Computed values

GGA-PBE predicts that hexagonal Se3SnSr [P6_3mc, #186] has an energy of formation of -0.80 eV/atom.

PBE+D3(BJ) gives trigonal InNPSb [P3m1, #156] (-1% (0001) biaxial strain) (remark: doubtful: the gap is so narrow that the bands may be inverted) a mean electron mass of 0.45 m_e.